Simulation summary

MgZnSn₂O₆ (R3, no. 146) was studied in MACE-MPA-0 (machine-learned potential), where its lowest optical phonon frequency at Γ (imaginary shown as negative) equals 113.2 cm⁻¹.

Within DFT-LDA, CaMnF₂I₂ (R3̄m, no. 166) is found to have a net spin moment of 0.83 μ_B/atom.

Within PET-OMAD-S (machine-learned potential), MgZn₃O₄ (P3m1, no. 156) (+3% strain applied along the [0001] axis) is found to have a mean atomic volume of 12.0 Å³ per atom.

Within DFT (PBE), YSc2N3 (Cmcm) (remark: without LO-TO splitting) is found to have an ω_max(Γ) of 596 cm⁻¹.